Calculated properties

compound  space group  functional  result
ScCo2ZnGe2  P-3m1, trigonal  DFT-r2SCAN  plasma frequency 3.15 eV; rms Fermi velocity 3.23 ×10⁵ m/s; resistivity times mean free path 17.2 ×10⁻¹⁶ Ω m²; lowest plasma frequency 2.47 eV; highest plasma frequency 3.45 eV; resistivity times mean free path along best axis 14.7 ×10⁻¹⁶ Ω m²
TaNb2W8  C2/m, monoclinic  DFT-r2SCAN  nearest neighbours (W–W) 2.74 Å; nearest neighbours (Nb–W) 2.77 Å; nearest neighbours (Ta–W) 2.77 Å
FePd12Ga3  P4/mmm  DFT-r2SCAN  largest spin moment within a sphere 3.56 μB
skutterudite CeRu4As12  -  DFT-r2SCAN  shear modulus 89.1 GPa; Young's modulus 220 GPa; Poisson ratio 0.23; density 7.73 g/cm³; hydrostatic bulk modulus 137 GPa; universal anisotropy index 0.04
CaZn3Si  Imma, orthorhombic  DFT-r2SCAN  mean Bader charge (Ca) 1.38 e; mean Bader charge (Zn) -0.17 e; mean Bader charge (Si) -0.88 e
Bi(TeO3)F  P21/m  DFT-r2SCAN  electrons per atom (filled shells, Bi 6s) 1.8; band centre from the valence band top (filled shells, Bi 6s) -7.78 eV; electrons per atom (filled shells, Bi 6p) 1.2; band centre from the valence band top (filled shells, Bi 6p) -3.94 eV; electrons per atom (filled shells, Te 5s) 1.3; band centre from the valence band top (filled shells, Te 5s) -7.92 eV
KRh(SeO4)2  R-3, rhombohedral  DFT-r2SCAN  energy above hull 10 meV/atom; cohesive energy 3.80 eV/atom; density 4.13 g/cm³
Ni2AsTe  P-6m2, hexagonal  DFT-r2SCAN  wavelength (dip in reflectance) 410 nm; reflectance (dip in reflectance) 33 %
Sr2TiPd3Sb4  P-4m2  DFT-r2SCAN  volume 23.9 Å³/atom
LaIr2SnAs  P4/nmm, tetragonal  DFT-r2SCAN  mean interband ε2 from 800 to 2500 nm 26
LiAg3O2  Ibam, orthorhombic  DFT-r2SCAN  gap slope with pressure 13.4 meV/GPa; calculated gap slope with log volume -1.06 eV; calculated least direct gap slope with log volume -1.06 eV; hydrostatic bulk modulus 79.0 GPa
C5H6O4Zn  P2/c, monoclinic  r2SCAN+rVV10  electron effective mass 3.40 m_e
α-aluminum fluoride  R-3c, rhombohedral  DFT-r2SCAN  electron density of states mass 0.55 m_e; effective density of conduction states at 300 K 1e+19 per cm³; hole mass 5.5 m_e; hole density of states mass 11 m_e; effective density of valence states at 300 K 8.7e+20 per cm³; distance to the next valence band 0.00 eV
Hf2ZrCoCu2Al3  Amm2, orthorhombic  DFT-r2SCAN  elastic constant (C11) 200 GPa; elastic constant (C12) 110 GPa; elastic constant (C13) 120 GPa; elastic constant (C22) 232 GPa; elastic constant (C23) 90.1 GPa; elastic constant (C33) 228 GPa
Ba2InBiP  P2_1/m, monoclinic  r2SCAN+rVV10  reflectance (450 nm) 36 %; reflectance (550 nm) 33 %; reflectance (633 nm) 32 %; reflectance (650 nm) 32 %
V7O13  P1, triclinic  r2SCAN+U  electron effective mass 6.60 m_e
ScAg3Zn4  P4/mmm, tetragonal  DFT-r2SCAN  formation energy -0.12 eV/atom
Y6BiAs2P3  C2/m  DFT-r2SCAN  mean Bader basin volume (Y) 15.6 Å³; mean Bader basin volume (Bi) 39.4 Å³; mean Bader basin volume (As) 34.2 Å³; mean Bader basin volume (P) 32.2 Å³
Li2Tl2MgF6  R-3m, rhombohedral  r2SCAN shifted to the HSE06 gap  onset of direct absorption at 1 per μm 5.59 eV; calculated onset above band gap 0.00 eV; onset of direct absorption at 10 per μm 5.66 eV; direct absorption at 589 nm 0.00 per μm; efficiency of an ideal solar cell 0.5 μm thick by direct absorption 0.0 %
Tl3LaY2S6  C2/m, monoclinic  r2SCAN+rVV10 shifted to the HSE06 gap  refractive index at long wavelengths 2.57; electronic permittivity 6.59; refractive index at 589 nm 2.75; birefringence at long wavelengths 0.061; birefringence at 589 nm 0.081; onset of direct absorption at 1 per μm 3.17 eV
Mn(SO4)2  R3  DFT-HSE06  sizes of the largest moments within atomic spheres (Mn) 2.79 μB
CuGa3Cr8Se16  P-4m2  DFT-r2SCAN  magnetisation 0.50 T; spin polarisation at Fermi level 77 %
CsCuPuTe3  Cmcm, orthorhombic  r2SCAN+rVV10  distance to the next valence band of its spin 0.00 eV
V12AlSn3  Pmmm, orthorhombic  DFT-r2SCAN  field gradient Vzz (Al) -0.63 ×10²¹ V/m²; field gradient's asymmetry (Al) 0.85; quadrupole coupling size (Al) 2.25 MHz; highest NQR line (Al) 0.609 MHz
YCuO3  Pbcm, orthorhombic  DFT-r2SCAN  mean Bader charge (Y) 2.28 e; mean Bader charge (Cu) 1.25 e; mean Bader charge (O) -1.18 e
H5IO6  P21/c  r2SCAN+rVV10  field gradient Vzz (I) -12.6 ×10²¹ V/m²; field gradient's asymmetry (I) 0.36; quadrupole coupling size (I) 210 MHz; highest NQR line (I) 61.5 MHz
MgAg3Al2  P63/mmc  DFT-r2SCAN  bulk modulus 82 GPa
Zr4Ni2N  Fd-3m, cubic  DFT-r2SCAN  absorption of a small sphere in water (400 to 700 nm) 12 μm²/μm³; absorption of a small sphere in water (700 to 1350 nm) 5.6 μm²/μm³
Rb2Hg2PdCl8  C2/m, monoclinic  r2SCAN+rVV10  distance to the next valence band 0.05 eV
BaRhPt  Imma  DFT-r2SCAN  interband ε2 (0.5 eV) 35; interband ε2 (0.75 eV) 41; interband ε2 (1 eV) 33; interband ε2 (1.25 eV) 28; interband ε2 (1.5 eV) 25; interband ε2 (2 eV) 19
RbAgBe2F6  C2/c, monoclinic  DFT-r2SCAN  mean Bader charge (Rb) 0.91 e; mean Bader charge (Ag) 0.81 e; mean Bader charge (Be) 1.78 e; mean Bader charge (F) -0.88 e
K6PaO6  R-3, rhombohedral  DFT-r2SCAN  magnetic moment 0.08 μB/atom